DFT results

- SnGe2 (P3m1), As substituting for Ge (next to 3 Ge and 1 Sn), 1 in 16: r2SCAN cell length a 4.263 Å, c-axis length 10.34 Å, average distance from the dopant site to its 4 nearest neighbors 2.634 Å, relative change in volume per atom 1.002 %
- LiRh (P-6m2): PBEsol cell length a 2.636 Å, c-axis length 4.355 Å, theoretical density 6.963 g/cm^3, mean nearest-neighbour distance 2.636 Å, shortest interatomic distance 2.636 Å [lab value: a = 2.649, c = 4.359 Å (LiRh type)]
- NiCu (C2/m): PBEsol cell volume per atom 10.8 A^3/atom
- ZrTi$_{2}$N$_{3}$ (P-3m1), neutral Ti on the Zr site, 24-atom host supercell, chemical potentials taken from the elemental phases: MACE-MPA-0 (machine-learned potential) defect formation energy 0.02 eV